| formula | space group | system | method | remark | result | experimental value |
|---|---|---|---|---|---|---|
| Zr3Ni4Bi2Sb2 | I-42m | - | r²SCAN | - | hole mass (harmonic mean over directions) 0.556 m_e | - |
| AgGaTe2 | P2_1/c | - | HSE06 | - | lattice constant a 8.394 Å; lattice constant b 8.428 Å; lattice constant c 7.573 Å; density 5.889 g/cm³; mean distance to the nearest neighbour 2.678 Å; β of the conventional cell 114.3 ° | AgGaTe2 (chalcopyrite, I-42d): density 6.05 g/cm³ (X-ray) |
| ordered W0.75Mo0.25S0.5Se1.5 | P-6m2 | neutral Mo interstitial, 36-atom cell | r²SCAN+rVV10 | - | largest shift of a host atom 1.040 Å | - |
| Ga2Ti2O7 | P2_1/c | - | HSE06 | - | shortest distance between two atoms 1.739 Å | - |
| Mn8Co | I4/mmm | - | vdW-DF2 | not the ground state; doubtful: the cells may be in different spin or electronic states, so their differences needn't come from the stated change | density of states within about 0.2 eV of the Fermi level 1.579 states/eV per atom | - |
| CdSnZn2Te4 | I-4 | (100) slab, 13.0 Å film | HSE06 | doubtful: the cells may differ in a second way, such as a distortion that only some of them made, so their differences needn't come from the stated change | theoretical smallest direct gap 1.359 eV | - |
| Rb2RhCo2S4 | Fmmm | (110) slab, 4.9 Å film | HSE06 | - | net magnetic moment 0.6 μB/atom | - |
| Rb2OsF2Cl4 | C2/m | - | B3LYP | doubtful | theoretical widest gap near the Fermi level 2.357 eV | - |
| Y2AgGa9 | P4/mmm | - | LDA | - | density of states within about 0.4 eV of the Fermi level 0.321 states/eV per atom | - |
| Ti2Co2Al | P4/mbm | - | MACE-MPA-0 (machine-learned potential) | - | volume 14 Å³/atom | - |
| AgAl3 | Pmmn | (100) slab, 5.8 Å film | r²SCAN | - | mean distance to the nearest neighbour 2.678 Å; distance between the film's outermost nuclei 4.227 Å; shortest distance between two atoms 2.619 Å | - |
| Sr3Sn2O7 | Cmcm | Cu incorporated on the Sn sublattice, 1 in 4 | r²SCAN | doubtful: the cell's symmetry or starting geometry may have kept it from a lower structure | substitution energy 5.4 eV | - |
| Mg2SeTe | R-3m | (11-20) surface, 10.0 Å film | LDA | - | theoretical band gap 0.3 eV | - |
| Hf4ZnGa | P4/mcc | (101) slab, 4.0 Å film | PBEsol | - | work function 4.0 eV | - |
| B3N2As | P3m1 | neutral vacant As site (site 1 of 2), 48-atom cell | PBEsol | - | density of states within about 0.4 eV of the Fermi level 0.126 states/eV per atom | - |
| Hf3PTe3 | P2_1/m | Se incorporated on the Te sublattice (4-fold site), 1 in 12 | PET-OMat-S (machine-learned potential) | - | substitution energy -0.7 eV | - |
| FeNbF6 | Fm-3m | neutral vacant Nb site, 32-atom cell, from the pure elements | r²SCAN | doubtful | formation energy 5.9 eV | - |
| Zr2Ti2C3N | R-3m | (11-20) slab, 6.3 Å film | r²SCAN | - | work function 3.0 eV | - |
| TaTi2O6 | P4_2/mnm | (001) slab, 4.5 Å film | PBEsol | - | largest spin moment on one atom 0.353 μB | - |
| TiRh4Al5 | P4/mmm | (110) surface, 4.2 Å film | HSE06 | doubtful: it includes the strain energy of another functional's geometry | surface energy 2.1 J/m2 | - |
| TiAl2 | I4_1/amd | Sn incorporated on the Ti sublattice, 1 in 8 | MS-PBEl | - | density of states within about 0.4 eV of the Fermi level 0.500 states/eV per atom | - |
| Ti2AlC MAX phase | P6_3/mmc | W incorporated on the Ti sublattice, 1 in 16 | HSEsol | - | density of states within about 0.4 eV of the Fermi level 0.286 states/eV per atom | - |
| TiCo2Ge | Fm-3m | (110) surface, 4.1 Å film | r²SCAN | doubtful | work function 4.2 eV | - |
| Ba2OHI | C2/m | (100) slab, 6.1 Å film | r²SCAN+D3(BJ)-ATM | - | electron affinity 1.6 eV | - |